Simulation summary

Ga3AlAsSb3 (space group Pmm2, #25), Pb dopant on a Ga site (next to 4 Sb), 1 of 12 replaced / DFT-PBEsol / ΔE_sub 1.3 eV
platinum nickel phosphide (Pt6Ni5P) (space group Immm, #71), (001) surface plane, film thickness 5.7 Å / r²SCAN+rVV10 / density of electronic states g(E) within roughly 0.2 eV on either side of the Fermi level 0.978 states/eV per atom / electron spin polarization in an energy window around E_F -57.54 % / maximum local spin moment 1.149 μB
Sr-Au-Zn-In compound SrAu4ZnIn (space group I-4m2, #119), (100) surface plane, film thickness 3.5 Å / HISS (remark: doubtful) / WF 4.8 eV
lithium iron aluminum oxide (LiFeAl2O6) (space group C2/m, #12), (010) surface plane, film thickness 8.4 Å / r²SCAN+rVV10 (remark: not the ground state) / E_vac − E_CBM 5.4 eV